Computed values

single-layer TaOI2 with the NbOI2-type structure, structure relaxed starting from a polar configuration | r2SCAN+rVV10 (remark: this method missed its lab check; it has no polar well) | metal-site polar displacement along the M–O chains 0.000 Å
single-layer NbOCl2 with the NbOI2-type structure, ε = -2% along the M–O chain direction, halogen-bridged axis held fixed, relaxed from a polar initial structure | DFT-PBEsol (remark: the same calculation in r2SCAN+rVV10 missed its lab check; it has no polar well) | metal-site polar displacement along the M–O chains 0.000 Å